formula, space group, method, remark, bulk modulus [GPa]
Sc4Y4As4Bi3Sb, R3m, PET-OMat-S (machine-learned potential), -, 65
Ti4Ag3, I4/mmm, PET-OMat-S (machine-learned potential), -, 98
ZrTiV3Ir, R3m, r2SCAN, -, 193
RbCdSbCl6, P312, r2SCAN, -, 15
Ba3Au2Ge4, C2/m, PET-OMat-S (machine-learned potential), -, 46
Zr5Ge3N, P63/mcm, HSE06, -, 157
MgZrCo, Cmcm, MACE-MPA-0 (machine-learned potential), doubtful: it relaxed to a cell whose proportions differ from the given one's by over 8%, 66
YScTa2O8, P2, SevenNet-0 (machine-learned potential), -, 144
Ba2CN2I2, C2/m, PET-OMAD-S (machine-learned potential), -, 29
Fe4Co3PtNi2, P4mm, PBEsol, -, 221
Mg4La3Sc, P4/mmm, PBEsol, -, 39
RuCo5Ni, R3m, PET-OMat-S (machine-learned potential), -, 186
NaLi3Ti4Ir4Sn4, P-43m, MACE-MPA-0 (machine-learned potential), -, 153
EuS2, Immm, PET-OMat-S (machine-learned potential), -, 35
Hf5ScRu4Ga2, I4/mmm, PET-OMAD-S (machine-learned potential), -, 156
ZrPdIn2, Cmcm, PBEsol, -, 119
B2 YRh, -, PET-OMat-S (machine-learned potential), -, 107
NbIr2, I41/amd, PET-OMat-S (machine-learned potential), -, 280
La2Mn2CGe2, C2/m, MACE-MPA-0 (machine-learned potential), -, 69
TaNbO5, Cm, HSE06, -, 70
BaSr2CrF8, P-1, MACE-MPA-0 (machine-learned potential), -, 27
SnGe4Se4Te, R3m, PBEsol, -, 47
Cu4CdHgSn2Te8, Amm2, PET-MAD-S 1.6+D3(BJ) (machine-learned potential), -, 49
Cd3HgSeS3, Amm2, Stillinger-Weber (force field), -, 60
SrCa2Mg3O6, C2/m, SevenNet-l3i5+D3(BJ) (machine-learned potential), -, 114
CsAsF4, C2, PBEsol, -, 14
Be2Sn2PAs3, C2, PBEsol, -, 70
LaCrAs2, R-3m, PBEsol, -, 88
CuGa3P2Se2, P-4m2, PET-OMAD-S (machine-learned potential), -, 73
Mg2CdZn2Se5, I-4m2, PET-OMat-S (machine-learned potential), -, 48
La2Pd6Zn, P-3m1, PBEsol, -, 123
Co4Pd3, Immm, PBEsol, -, 216